{"formula": "H-covered Si(001)-2×1", "case": "band of the Si-H stretch of SiH2 bonded to two Si (the higher in wavenumber of 2 such; one mode per cell) at the reacting site before the step H* + H* → H2(g) (with both atoms from the first of two neighbouring top atoms that aren't dimerised (SiH-H and GeH-H); each site atom also has an outer H), 2.4 nm² cell", "xc": "rev-vdW-DF2", "remark": "not checked against measurements", "IR intensity per cell from the dynamic dipole normal to the surface [km/mol]": 8.5}
{"formula": "amorphous SiO₂ with a surface OH density of 4.1 nm⁻²", "case": "band of the scissor of CH2 bonded to C and N (mixed with the antisymmetric deformation of CH3 bonded to C; 2 modes per cell) at the reacting site after the step O-H* + O-Hf(NEtMe)3* → (O)2Hf(NEtMe)2* + HNEtMe (earlier: Hf(NEtMe)4 binds at O-H and loses NEtMe as HNEtMe), 1.5 nm² per periodic cell", "xc": "PBEsol", "remark": "not checked against measurements; one small patch, and a learned potential made the glass; the product may have lower forms; rough, from few k-points", "in-plane IR intensity per cell (x + y) [km/mol]": 1.3}
{"formula": "β-Si₃N₄(0001) with surface densities of 6.0 nm⁻² for NH₂ and 6.0 nm⁻² for NH", "case": "band of the N-H stretch of weakly hydrogen-bonded NH bonded to Hf and Si (one mode per cell) at the reacting site after the step N-H* + Hf(NEtMe)4 → N-Hf(NEtMe)3* + HNEtMe, 1.5 nm² per periodic cell", "xc": "PBEsol", "remark": "not checked against measurements; the product may have lower forms; rough, from few k-points", "in-plane IR intensity per cell (x + y) [km/mol]": 93}